Calculations on the reaction Si-H* + SiCl4 → Si-SiCl3* + HCl (ligand exchange on a hydrogen-ended surface) on dimerized Si(100)-(2×1), θ(H) = 1 ML, one H on every dimer atom (surface supercell of 1.18 nm²) with HSE06-D3(BJ)//r²SCAN+rVV10 (remark: not checked against measurements) yield an activation barrier from the adsorbed state of 1.98 eV, a ΔE‡ measured from the infinitely separated reactants of 1.53 eV, a reverse barrier height with respect to the products in their adsorbed state of 1.56 eV and an overall kinetic barrier for reaction and desorption (largest cumulative climb between any state and a later one) of 1.98 eV.